First-principles data

## Mg2ZnGa5 (Cmmm)
DFT-HSE06 results
computed bandgap: 0.0 eV

## Ti3GaB (Cmcm)
optB88-vdW results
remark: doubtful: it includes the strain energy of another functional's geometry
ΔHf: -0.5 eV atom⁻¹

## Ca2Ag (I4/mmm)
DFT-HSE06 results
remark: doubtful: it includes the strain energy of another functional's geometry
ΔHf: -0.2 eV atom⁻¹

## ScPdCuSn (F-43m)
DFT-HSE06 results
computed bandgap: 0.0 eV

## CsSrCO3F (P-6m2), -0.75% biaxial strain parallel to (11-20)
PBEsol+D3(BJ) results
computed minimum direct energy gap: 4.504 eV

## Sn2Ge3S2Se3 (R3m), at a pressure of 2 GPa
DFT-r2SCAN results
remark: without LO-TO splitting
highest phonon wavenumber at q = 0 (without LO–TO splitting): 257 cm-1

## Sr2YLaIr (P4/mmm)
PET-MAD-S 1.6 (machine-learned potential) results
remark: without LO-TO splitting
highest phonon wavenumber at q = 0 (without LO–TO splitting): 162 cm-1

## InSeF (C2/m)
SevenNet-l3i5+D3(BJ) (machine-learned potential) results
lowest q = 0 optical phonon frequency ν_opt (minus sign if imaginary): 40.51 cm-1

## NaLiCdO2 (P3m1), biaxially strained by +3% in the (11-20) plane, cell otherwise fixed
DFT (LDA) results
remark: doubtful
mean high-frequency relative permittivity: 4.818
n∞ (orientational average): 2.195

## Rh2Al3 (P-3m1)
DFT-PBEsol results
remark: without LO-TO splitting
highest phonon wavenumber at q = 0 (without LO–TO splitting): 350 cm-1

## Na2AlGaTe4 (I-42m)
r2SCAN-L results
ΔHf: -0.7 eV atom⁻¹

## Mn3Sn (Fm-3m)
DFT-PBEsol results
remark: not the ground state
mean density of states in a window of roughly ±0.2 eV centred on EF: 1.271 states/eV per atom
mean carrier speed at the Fermi energy: 1.515 10⁵ m/s
spin polarisation of the electronic states near the Fermi level: 21.55 %
largest single-site spin moment (m_max): 2.586 μB
lab value: Mn3Sn (phase not stated): ordered moment = 3 μB (for Mn, approximate, non-collinear 120 degree order)

## LuCo2Ge2 (Fmmm)
AM05 results
mean density of states in a window of roughly ±0.4 eV centred on EF: 0.677 states/eV per atom

## CaLa2SnN (P4/mmm)
r2SCAN+rVV10 results
atomic volume: 25 Å³ per atom

## Hf5Si (R32)
DFT-r2SCAN results
mass density: 12.39 g/cm³
avg. NN distance rNN: 2.942 Å
a: 5.511 Å
unit-cell parameter c: 14.06 Å
Hf-site bond distance averaged over the first neighbor shell: 3.043 Å

## Na5H4F (R-3m)
HSE06+BSE results
electron–hole binding energy of the lowest direct excitonic state: 0.958 eV
first bright exciton energy EX: 4.771 eV
refractive index n at 589 nm with electron-hole interaction: 1.874

## Ti2AgGa (Fm-3m)
PET-MAD-S 1.6 (machine-learned potential) results
atomic volume: 16 Å³ per atom

## MgO (I4/m)
r2SCAN+D3(BJ) results
static dielectric constant: 5
lab value: MgO (periclase, Fm-3m): static permittivity = 9.65 (at 1 MHz)

## CsZn2BO3Cl2 (R32), -1.5% biaxial strain in the (0001) plane
DFT-PBEsol results
lowest q = 0 optical phonon frequency ν_opt (minus sign if imaginary): 33.54 cm-1

## Ti5Mn3Ge4 (C2/m)
PET-OMat-S (machine-learned potential) results
remark: doubtful: the cell and its end members may not have kept one structure
enthalpy of mixing ΔH_mix from the I4/mmm end members Mn2Ge and Ti2Ge: -124.8 meV atom⁻¹

## Zr3TaCN3 (Amm2)
DFT (LDA) results
remark: doubtful: it includes the strain energy of another functional's geometry
ΔHf: -1.7 eV atom⁻¹

## W2Se2STe (Cm)
HISS results
remark: doubtful: it includes the strain energy of another functional's geometry
enthalpy of mixing ΔH_mix from the Imm2 end members W2S3Te and W2Se3Te: 9.644 meV atom⁻¹

## SrCaAuAs (F-43m)
DFT-r2SCAN results
electron band mass: 0.16 m_e

## CaIrSn (P4/nmm), +1.5% biaxial strain in the (001) plane
DFT-r2SCAN results
mean density of states in a window of roughly ±0.2 eV centred on EF: 0.465 states/eV per atom
strain energy Es: 5.561 meV atom⁻¹
mean in-plane stress σ∥ (positive = tensile): 2.471 GPa